{"formula": "cubic Ta3NbRu4Sb4", "sg": "P-43m, cubic", "xc": "hybrid DFT (HSE06)", "remark": "doubtful: it includes the strain energy of another functional's geometry", "formation energy referenced to the F-43m phases of TaRuSb and NbRuSb [meV/atom]": -1.078}